Computed values

MgCu5 [P6/mmm] by TM -> density of states within about 0.4 eV of the Fermi level 0.340 states/eV per atom
AgIn3 [Pm-3m] by r2SCAN (remark: doubtful) -> density of states within about 0.4 eV of the Fermi level 0.395 states/eV per atom